Within HISS, a Ge dangling bond (backed by two Si and one Ge) with B in place of the Ge near the interface of SiO2 on relaxed Si0.5Ge0.5(001) (at a depth of 0.9 Å in the Si0.5Ge0.5 from interface 1) (remark: one site in one model; the same calculation in HSE06 missed its lab check) is found to have a defect transition level (0/-1) above E_V of Si0.5Ge0.5 of 0.76 eV. the gas-phase protolysis Mo(CH3O)2F4 + CH3OH → Mo(CH3O)3F3 + HF was studied in transition-state theory with Eckart tunneling on PW6B95-D3(BJ)//ωB97X-D3(BJ) (remark: the same calculation in ωB97M-V missed its lab check on rates), where its log10 of the bimolecular rate constant in cm³/(molecule·s) at 100 °C (high-pressure limit) equals -21.3, its log10 of the bimolecular rate constant in cm³/(molecule·s) at 200 °C (high-pressure limit) equals -20.0, its log10 of the bimolecular rate constant in cm³/(molecule·s) at 300 °C (high-pressure limit) equals -19.1 and its log10 of the bimolecular rate constant in cm³/(molecule·s) at 400 °C (high-pressure limit) equals -18.4. Within LAK on r2SCAN geometries, an O atom (bonded to 2 In, 1 Ga and 1 Zn; 3.02 Å from the defect) at an O vacancy holding one H (charge -1; as H on metal; the missing O was bonded to 1 In, 1 Ga and 1 Zn; nearest metals Ga at 1.8 Å, Zn at 2.5 Å, In at 2.6 Å, Zn at 3.0 Å and In at 3.5 Å) in amorphous In-Ga-Zn oxide (In:Ga:Zn = 4:2:3) (remark: such values missed their lab check; a learned potential made the glass; it may ionize in a larger cell; metals trap two of the electrons, and in HSE06 such forms are almost never as stable as charge +1) is found to have a ¹⁷O quadrupolar coupling constant C_Q of 2.64 MHz. Within r2SCAN meta-GGA, an O atom (bonded to 4 In; 3.41 Å from the defect) at an O vacancy holding one H (charge -1; as H on metal; the missing O was bonded to 1 In, 2 Ga and 1 Zn; nearest metals Ga at 1.6 Å, Ga at 1.6 Å, Zn at 2.1 Å, In at 2.1 Å and In at 3.7 Å) in In-Ga-Zn oxide (amorphous, 2:1:1 metal atomic ratio) (remark: not checked against measurements; a learned potential made the glass; it may ionize in a larger cell; metals trap two of the electrons, and in HSE06 such forms are almost never as stable as charge +1; without the cell's charged background, about 0.2 eV higher per unit of positive charge; with the core hole its sign may differ) is found to have an initial-state oxygen 1s core-electron binding energy minus its mean value in the film without defects of 0.08 eV and an initial-state contribution to the O 1s binding energy shift, referenced to the same atom with no defect present of 0.09 eV.